Formula  Case  Method  Remark  Result
In-Zn-O in the amorphous phase (In:Zn at. ratio 5:1)  O atom (bonded to 3 In and 1 Zn; 2.91 Å from the defect) at an O vacancy holding one H (charge +1; as H on metal; the missing O was bonded to 3 In; nearest metals In at 1.9 Å, In at 2.0 Å, In at 2.1 Å, Zn at 3.5 Å and In at 3.5 Å)  HSE06 on r²SCAN geometries  such values missed their lab check; a learned potential made the glass; the sign means little, as η is near 1  quadrupole coupling C_Q of ¹⁷O 1.84 MHz
In-Ga-O in the amorphous phase (In:Ga at. ratio 1:2)  O atom (bonded to 1 In and 3 Ga; 3.43 Å from the defect) at an O vacancy (charge +2; the missing O was bonded to 1 In and 2 Ga; nearest metals Ga at 2.0 Å, Ga at 2.3 Å, In at 2.5 Å, Ga at 2.9 Å and Ga at 3.1 Å)  r²SCAN  such values missed their lab check; a learned potential made the glass  quadrupole coupling C_Q of ¹⁷O -2.85 MHz; field-gradient asymmetry η 0.51
In-Zn-O in the amorphous phase (In:Zn at. ratio 2:1)  O atom (bonded to 2 In and 1 Zn; 3.46 Å from the defect) at an O vacancy (charge +2; the missing O was bonded to 4 In; nearest metals In at 2.4 Å, In at 2.5 Å, In at 2.5 Å, In at 2.7 Å and Zn at 3.5 Å)  LAK on r²SCAN geometries  such values missed their lab check; a learned potential made the glass  quadrupole coupling C_Q of ¹⁷O 4.87 MHz
In-Ga-O in the amorphous phase (In:Ga at. ratio 2:1)  O atom (bonded to 3 In and 1 Ga at 1.92 to 2.24 Å), pristine structure from quench run 3  LAK on r²SCAN geometries  such values missed their lab check; a learned potential made the glass  quadrupole coupling C_Q of ¹⁷O 2.03 MHz
amorphous Ga-Zn oxide (Ga:Zn = 5:1)  O atom (bonded to 3 Ga; 2.62 Å from the defect) (the lower in coupling of 2 such) at interstitial H (charge -1; as H on metal; nearest metals Ga at 1.6 Å, Ga at 2.6 Å, Ga at 2.7 Å, Ga at 2.8 Å and Zn at 2.9 Å)  LAK on r²SCAN geometries  such values missed their lab check; a learned potential made the glass; usually not the lowest form at this charge; the sign means little, as η is near 1  quadrupole coupling C_Q of ¹⁷O 3.64 MHz
a-InGaZnO (In:Ga:Zn = 3:2:1)  O atom (bonded to 1 In, 1 Ga and 1 Zn; 2.72 Å from the defect) at an O vacancy (charge 0; the missing O was bonded to 1 In, 2 Ga and 1 Zn; nearest metals In at 1.6 Å, Ga at 1.6 Å, Ga at 2.7 Å, Zn at 3.1 Å and Ga at 3.2 Å)  r²SCAN  such values missed their lab check; a learned potential made the glass; the structure isn't a minimum in HSE06  quadrupole coupling C_Q of ¹⁷O 5.71 MHz; field-gradient asymmetry η 0.57
amorphous In-Ga-Zn oxide (In:Ga:Zn = 1:1:4)  O atom (bonded to 3 In and 1 Ga; to 2 In, 1 Ga and 1 Zn without the defect; 3.10 Å from the defect) at an O vacancy with one H 4.2 Å away (charge -1; as H on metal; the missing O was bonded to 1 In and 3 Zn; the metals nearest to the vacant site are Ga at 1.5 Å, In at 1.8 Å, Zn at 2.5 Å, Zn at 2.6 Å and Zn at 3.3 Å)  LAK on r²SCAN geometries  such values missed their lab check; a learned potential made the glass; metals trap two of the electrons, and in HSE06 such forms are almost never as stable as charge +1  quadrupole coupling C_Q of ¹⁷O -3.67 MHz
a-InGaZnO (In:Ga:Zn = 1:3:2)  O atom (bonded to 2 Ga and 2 Zn; 3.50 Å from the defect) at an O vacancy (charge 0; the missing O was bonded to 1 In, 1 Ga and 2 Zn; nearest metals In at 1.5 Å, Zn at 1.8 Å, Ga at 2.0 Å, Zn at 2.5 Å and Ga at 3.6 Å)  LAK on r²SCAN geometries  such values missed their lab check; a learned potential made the glass  quadrupole coupling C_Q of ¹⁷O 1.74 MHz
am-In₂O₃  O atom (bonded to 4 In; 3.00 Å from the defect) at interstitial H (charge -1; as H on metal; nearest metals In at 1.9 Å, In at 2.8 Å, In at 2.8 Å, In at 3.1 Å and In at 3.5 Å)  LAK on r²SCAN geometries  such values missed their lab check; a learned potential made the glass; usually not the lowest form at this charge  quadrupole coupling C_Q of ¹⁷O -3.14 MHz
a-InGaZnO (In:Ga:Zn = 2:1:2)  O atom (bonded to 1 Ga and 2 Zn; 3.48 Å from the defect) at an O vacancy with one H 3.5 Å away (charge -1; as H on metal; the missing O was bonded to 1 In, 1 Ga and 1 Zn; the metals nearest to the vacant site are Zn at 1.7 Å, In at 1.9 Å, In at 2.4 Å, Zn at 3.3 Å and In at 3.4 Å)  HSE06 on r²SCAN geometries  such values missed their lab check; a learned potential made the glass; it may ionize in a larger cell; metals trap two of the electrons, and in HSE06 such forms are almost never as stable as charge +1  quadrupole coupling C_Q of ¹⁷O 4.75 MHz
a-InGaZnO (In:Ga:Zn = 1:3:6)  O atom (bonded to 2 In and 2 Zn; 3.87 Å from the defect) at an O vacancy (charge +2; the missing O was bonded to 3 In and 1 Zn; nearest metals Zn at 2.4 Å, In at 2.4 Å, In at 2.5 Å, In at 2.7 Å and In at 2.9 Å)  LAK on r²SCAN geometries  such values missed their lab check; a learned potential made the glass; includes a lasting rearrangement of the glass  quadrupole coupling C_Q of ¹⁷O -2.90 MHz
amorphous In-Ga-Zn oxide (In:Ga:Zn = 5:1:6)  O atom (bonded to 2 In and 2 Zn; 3.25 Å from the defect) at an O vacancy (charge +2; the missing O was bonded to 4 Zn; nearest metals Zn at 2.0 Å, Zn at 2.1 Å, Zn at 2.1 Å, Zn at 2.3 Å and Ga at 3.3 Å)  LAK on r²SCAN geometries  such values missed their lab check; a learned potential made the glass  quadrupole coupling C_Q of ¹⁷O 0.93 MHz
a-InGaZnO (In:Ga:Zn = 2:3:1)  O atom (of a hydroxyl; neighbours Ga at 1.86 Å (which has 4 O), In at 2.11 Å (6 O); H at 1.023 Å; 1.02 Å from the defect) at interstitial H (charge +1; as a hydroxyl; nearest metals Ga at 2.3 Å, In at 2.6 Å, In at 2.7 Å, In at 2.9 Å and In at 2.9 Å)  HSE06 on r²SCAN geometries  such values missed their lab check; a learned potential made the glass  quadrupole coupling C_Q of ¹⁷O 6.21 MHz; field-gradient asymmetry η 0.17
Ga-Zn-O in the amorphous phase (Ga:Zn at. ratio 1:1)  O atom (bonded to 1 Ga and 2 Zn; 2.86 Å from the defect) at an O vacancy holding one H (charge +1; as H on metal; the missing O was bonded to 2 Ga and 1 Zn; nearest metals Ga at 1.8 Å, Zn at 2.1 Å, Ga at 2.8 Å, Zn at 2.9 Å and Ga at 3.2 Å)  r²SCAN  such values missed their lab check; a learned potential made the glass  quadrupole coupling C_Q of ¹⁷O 4.59 MHz; field-gradient asymmetry η 0.70
Ga-Zn-O in the amorphous phase (Ga:Zn at. ratio 1:5)  O atom (bonded to 4 Zn; 3.57 Å from the defect) at an O vacancy (charge +2; the missing O was bonded to 2 Ga and 1 Zn; nearest metals Ga at 2.1 Å, Zn at 2.6 Å, Zn at 3.0 Å, Ga at 3.3 Å and Zn at 3.4 Å)  r²SCAN  such values missed their lab check; a learned potential made the glass  quadrupole coupling C_Q of ¹⁷O -1.42 MHz; field-gradient asymmetry η 0.22
am-Ga₂O₃  O atom (bonded to 3 Ga; 2.42 Å from the defect) at an O vacancy (charge +2; the missing O was bonded to 3 Ga; nearest metals Ga at 1.6 Å, Ga at 2.1 Å, Ga at 2.2 Å, Ga at 3.1 Å and Ga at 3.3 Å)  HSE06 on r²SCAN geometries  such values missed their lab check; a learned potential made the glass; includes a lasting rearrangement of the glass  quadrupole coupling C_Q of ¹⁷O 5.75 MHz